Simulation summary

Q: What does r2SCAN+rVV10 give for the Ag_i defect in AgAuAs2Te2 (Cc, #9) (remark: may include the filling of a band)?
A: The E_b of one added Ag atom is -0.80 eV.